Calculated properties

According to DFT-HSE06, a P-for-O substitution (site 4 of 4) in TiVO$_{4}$ in #11 (substitution level 1/16) (remark: doubtful) has a calculated largest energy gap near the Fermi level of 2.087 eV.
According to HISS, the Hf$_{2}$Cu$_{2}$Ga (101) surface in #127 (13.2 Å thick film) has a density of states within about 0.2 eV of the Fermi energy of 0.449 states/eV per atom.
At the DFT (LDA) level, the ScInAlN$_{3}$ (010) surface in #15 (14.0 Å thick film) shows a WF of 4.96 eV.
According to DD-PBE0, a neutral vacancy on the Hg sublattice in CdHgZn$_{2}$S$_{4}$ in #82 (supercell of 32 atoms) (remark: doubtful: the moment doesn't fit the electron count, so bands are partly filled on this k-mesh) has a calculated largest energy gap near the Fermi level of 1.393 eV, a calculated highest occupied to lowest unoccupied eigenvalue gap of 0.000 eV, a net spin magnetization integrated over the cell of 1.747 Bohr magnetons and a largest single-site spin moment (m$_{max}$) of 0.248 Bohr magnetons.
At the HISS level, the (10-10) surface of Mn5Ir in P-62m (11.3 Å film) (remark: doubtful: it includes the strain energy of another functional's geometry) shows a surface energy γ of 2.20 J/m².
According to DFT (LDA), the TaPt (110) surface in #129 (11.8 Å thick film) has a WF of 4.70 eV.
According to DFT-PBEsol, a S-for-O substitution (next to 1 Mg and 2 Ni) in Mg$_{2}$Ni$_{3}$O$_{8}$ in #12 (substitution level 1/16) has a net spin magnetization integrated over the cell of 0.003 Bohr magnetons and a largest single-site spin moment (m$_{max}$) of 0.446 Bohr magnetons.
According to DFT-r2SCAN, V substituting for Al in β1-Cu3Al in Fm-3m (1 in 8) has a density of states within about 0.4 eV of the Fermi energy of 0.325 states/eV per atom, a near-E$_{F}$ spin polarization of 16.12 % and a largest single-site spin moment (m$_{max}$) of 2.269 Bohr magnetons.
According to r2SCAN+SOC, the HfTaNb$_{2}$C$_{4}$ (11$\bar{2}$0) surface in #160 (7.9 Å thick film) has a density of states within about 0.2 eV of the Fermi energy of 0.323 states/eV per atom.
At the DFT-HSE06 level, a Sn-for-vanadium substitution in CsVCl$_{6}$ in #216 (substitution level 1/4) (remark: doubtful: it includes the strain energy of another functional's geometry) shows a ΔE$_{sub}$ of 2.53 eV.
According to DFT-PBEsol, the ordered Mg$_{0.5}$Cd$_{0.5}$S (100) surface in #33 (3.5 Å thick film) has an ionisation energy of 6.09 eV.
According to r2SCAN+D3(BJ), an ultrathin sheet of TaWMoSe$_{6}$ in #8 (1-layer) has a WF of 5.42 eV.